First-principles data

When Mo₂AlC [No. 160] is calculated with OFR2, the density of states within about 0.4 eV of the Fermi level is 0.595 states/eV per atom.